## PdBi [P6_3/mmc, No. 194]
phonons alone in r2SCAN, at 300 K results
electronic mean free path ℓ at T = 300 K calculated with r²SCAN: 9.9 nm

## Mg2InN [P6_3/mmc, No. 194]
phonons alone in r2SCAN, at 300 K results
electronic mean free path ℓ at T = 300 K calculated with r²SCAN: 4.8 nm

## Sc5Se8 [C2/m, No. 12]
phonons alone in r2SCAN, at 300 K results
electronic mean free path ℓ at T = 300 K calculated with r²SCAN: 6.7 nm

## Y2CuAu [P21/m]
phonons alone in r2SCAN, at 300 K results
electronic mean free path ℓ at T = 300 K calculated with r²SCAN: 4.2 nm

## K2AgAu [Cmcm]
phonons alone in r2SCAN, at 300 K results
electronic mean free path ℓ at T = 300 K calculated with r²SCAN: 16.6 nm

## BaRh5As3 [Cmcm]
phonons alone in r2SCAN, at 300 K results
electronic mean free path ℓ at T = 300 K calculated with r²SCAN: 3.5 nm

## Sr6RhPt [P-31c, No. 163]
phonons alone in r2SCAN, at 300 K results
electronic mean free path ℓ at T = 300 K calculated with r²SCAN: 12.1 nm

## Ca2Cu2Si3 [Cmcm, No. 63]
phonons alone in r2SCAN, at 300 K results
electronic mean free path ℓ at T = 300 K calculated with r²SCAN: 8.9 nm

## La3Mg7Tl4 [C2/m, No. 12]
phonons alone in r2SCAN, at 300 K results
electronic mean free path ℓ at T = 300 K calculated with r²SCAN: 5.8 nm

## Li4Mg [R-3m]
phonons alone in r2SCAN, at 300 K results
electronic mean free path ℓ at T = 300 K calculated with r²SCAN: 13.0 nm

## ZrNbSi [Pnma, No. 62]
phonons alone in r2SCAN, at 300 K results
electronic mean free path ℓ at T = 300 K calculated with r²SCAN: 5.6 nm

## CuGa3 [Immm]
phonons alone in r2SCAN, at 300 K results
electronic mean free path ℓ at T = 300 K calculated with r²SCAN: 8.4 nm

## Sr3Mg7Ga4 [C2/m, No. 12]
phonons alone in r2SCAN, at 300 K results
electronic mean free path ℓ at T = 300 K calculated with r²SCAN: 6.5 nm

## LiPd6Te [I4/mmm, No. 139]
phonons alone in r2SCAN, at 300 K results
electronic mean free path ℓ at T = 300 K calculated with r²SCAN: 12.2 nm

## Ti3MoAl2 [P-3m1, No. 164]
phonons alone in r2SCAN, at 300 K results
electronic mean free path ℓ at T = 300 K calculated with r²SCAN: 8.5 nm

## BaCu2Al3 [P6/mmm, No. 191]
phonons alone in r2SCAN, at 300 K results
electronic mean free path ℓ at T = 300 K calculated with r²SCAN: 9.8 nm

## Sr2AgAl3 [Cm, No. 8]
phonons alone in r2SCAN, at 300 K results
electronic mean free path ℓ at T = 300 K calculated with r²SCAN: 5.1 nm

## Nd2Mg7 [R-3m, No. 166]
phonons alone in r2SCAN, at 300 K results
electronic mean free path ℓ at T = 300 K calculated with r²SCAN: 3.2 nm

## HoPtSi [Pnma, No. 62]
phonons alone in r2SCAN, at 300 K results
electronic mean free path ℓ at T = 300 K calculated with r²SCAN: 6.3 nm

## Ti3Ni4Al2 [P-3m1]
phonons alone in r2SCAN, at 300 K results
electronic mean free path ℓ at T = 300 K calculated with r²SCAN: 1.9 nm

## Na2CdPb [F-43m, No. 216]
phonons alone in r2SCAN, at 300 K results
electronic mean free path ℓ at T = 300 K calculated with r²SCAN: 31.0 nm

## Nd2Co3Al9 [Cmcm, No. 63]
phonons alone in r2SCAN, at 300 K results
electronic mean free path ℓ at T = 300 K calculated with r²SCAN: 6.1 nm

## Pr2Ir3Al9 [Cmcm]
phonons alone in r2SCAN, at 300 K results
electronic mean free path ℓ at T = 300 K calculated with r²SCAN: 7.6 nm

## Ti4CN3 [R-3m, No. 166]
phonons alone in r2SCAN, at 300 K results
electronic mean free path ℓ at T = 300 K calculated with r²SCAN: 5.0 nm